Simulation summary

| crystal | system | theory | remark | result |
|---|---|---|---|---|
| baddeleyite-type HfO2 | (Si(Hf) + W(Hf)) complex, net spin 1 μB at charge +1 and 2 μB at charge 0, in a metastable form at charge +1 | r²SCAN | such energies were too low in their lab check | photon energy of vertical emission on electron capture at charge +1, if radiative 1.06 eV; optical ionization energy (vertical) for electron detrapping from charge 0 2.74 eV |
| MgO | Nb(Mg) center, net spin 2 μB at charge +1 and 3 μB at charge 0 | r²SCAN | such energies were too low in their lab check | photon energy of vertical emission on electron capture at charge +1, if radiative 0.60 eV; optical ionization energy (vertical) for electron detrapping from charge 0 3.02 eV; vertical emission energy for radiative hole capture at charge state 0 2.68 eV; vertical photoionization energy for hole emission from charge state +1 5.09 eV |